Computed values

transition-state theory on HSE06-D3(BJ)//r²SCAN+rVV10 gives hexanethiol adsorbed on a-SiO2 (4.1 OH/nm²) (1.45 nm² surface unit cell, gas-phase pressure of 10 Pa) (remark: not checked against measurements; one patch of a glass that a learned potential made; the slab has a lower form) a lg θ_eq for molecular adsorption at 250 °C, with no reactions considered of -3.5.